DFT results

According to r2SCAN + transition-state theory, H interstitial in amorphous In-Ga-O (In:Ga = 1:2) (180-atom sample no. 8) (remark: a learned potential made the glass; not checked against measurements) has a ratio of proton to deuteron diffusivity at 100 °C of 1.9, a ratio of proton to deuteron diffusivity at 200 °C of 1.7, a ratio of proton to deuteron diffusivity at 300 °C of 1.6 and a ratio of proton to deuteron diffusivity at 400 °C of 1.5. At the r2SCAN + transition-state theory level, a-Ga2O3 with interstitial H (180-atom sample no. 3) (remark: a learned potential made the glass; not checked against measurements) shows a ratio of proton to deuteron diffusivity at 100 °C of 2.6, a ratio of proton to deuteron diffusivity at 200 °C of 1.9, a ratio of proton to deuteron diffusivity at 300 °C of 1.6 and a ratio of proton to deuteron diffusivity at 400 °C of 1.5. At the r2SCAN + transition-state theory level, H at an interstitial site in amorphous InGaZnO4 formed by cooling at 270 K/ps (168-atom sample no. 8) (remark: a learned potential made the glass; not checked against measurements) shows a ratio of proton to deuteron diffusivity at 100 °C of 1.6, a ratio of proton to deuteron diffusivity at 200 °C of 1.6, a ratio of proton to deuteron diffusivity at 300 °C of 1.5 and a ratio of proton to deuteron diffusivity at 400 °C of 1.5. According to r2SCAN + transition-state theory, H interstitial in amorphous In-Ga-Zn-O (In:Ga:Zn = 2:2:1) (168-atom sample no. 1) (remark: a learned potential made the glass; not checked against measurements) has a ratio of proton to deuteron diffusivity at 100 °C of 1.8, a ratio of proton to deuteron diffusivity at 200 °C of 1.8, a ratio of proton to deuteron diffusivity at 300 °C of 1.8 and a ratio of proton to deuteron diffusivity at 400 °C of 1.7. According to r2SCAN + transition-state theory, interstitial H in amorphous In-Ga-Zn oxide (In:Ga:Zn = 4:1:1) (174-atom sample no. 6) (remark: a learned potential made the glass; not checked against measurements) has a ratio of proton to deuteron diffusivity at 100 °C of 1.7, a ratio of proton to deuteron diffusivity at 200 °C of 1.6, a ratio of proton to deuteron diffusivity at 300 °C of 1.6 and a ratio of proton to deuteron diffusivity at 400 °C of 1.5. According to r2SCAN + transition-state theory, interstitial H in amorphous In-Ga-Zn oxide (In:Ga:Zn = 3:1:1) (168-atom sample no. 6) (remark: a learned potential made the glass; not checked against measurements) has a ratio of proton to deuteron diffusivity at 100 °C of 3.9, a ratio of proton to deuteron diffusivity at 200 °C of 2.6, a ratio of proton to deuteron diffusivity at 300 °C of 2.1 and a ratio of proton to deuteron diffusivity at 400 °C of 1.9. According to r2SCAN + transition-state theory, H interstitial in amorphous In-Ga-Zn-O (In:Ga:Zn = 3:2:1) (174-atom sample no. 8) (remark: a learned potential made the glass; not checked against measurements) has a ratio of proton to deuteron diffusivity at 100 °C of 1.3, a ratio of proton to deuteron diffusivity at 200 °C of 1.4, a ratio of proton to deuteron diffusivity at 300 °C of 1.4 and a ratio of proton to deuteron diffusivity at 400 °C of 1.4. At the r2SCAN + transition-state theory level, H interstitial in amorphous Ga-Zn-O (Ga:Zn = 1:1) (162-atom sample no. 1) (remark: a learned potential made the glass; not checked against measurements) shows a ratio of proton to deuteron diffusivity at 100 °C of 1.5, a ratio of proton to deuteron diffusivity at 200 °C of 1.4, a ratio of proton to deuteron diffusivity at 300 °C of 1.4 and a ratio of proton to deuteron diffusivity at 400 °C of 1.4. According to r2SCAN + transition-state theory, H interstitial in amorphous In-Ga-O (In:Ga = 1:5) (180-atom sample no. 1) (remark: a learned potential made the glass; not checked against measurements) has a ratio of proton to deuteron diffusivity at 100 °C of 1.7, a ratio of proton to deuteron diffusivity at 200 °C of 1.6, a ratio of proton to deuteron diffusivity at 300 °C of 1.5 and a ratio of proton to deuteron diffusivity at 400 °C of 1.4. At the r2SCAN + transition-state theory level, H interstitial in amorphous In-Zn-O (In:Zn = 1:3) (153-atom sample no. 6) (remark: a learned potential made the glass; not checked against measurements) shows a ratio of proton to deuteron diffusivity at 100 °C of 1.6, a ratio of proton to deuteron diffusivity at 200 °C of 1.5, a ratio of proton to deuteron diffusivity at 300 °C of 1.4 and a ratio of proton to deuteron diffusivity at 400 °C of 1.4. According to r2SCAN + transition-state theory, H interstitial in amorphous In-Ga-Zn-O (In:Ga:Zn = 1:1:2) (162-atom sample no. 5) (remark: a learned potential made the glass; not checked against measurements) has a ratio of proton to deuteron diffusivity at 100 °C of 2.2, a ratio of proton to deuteron diffusivity at 200 °C of 2.0, a ratio of proton to deuteron diffusivity at 300 °C of 1.9 and a ratio of proton to deuteron diffusivity at 400 °C of 1.7. At the r2SCAN + transition-state theory level, H interstitial in amorphous Ga-Zn-O (Ga:Zn = 5:1) (174-atom sample no. 8) (remark: a learned potential made the glass; not checked against measurements) shows a ratio of proton to deuteron diffusivity at 100 °C of 1.3, a ratio of proton to deuteron diffusivity at 200 °C of 1.3, a ratio of proton to deuteron diffusivity at 300 °C of 1.3 and a ratio of proton to deuteron diffusivity at 400 °C of 1.3.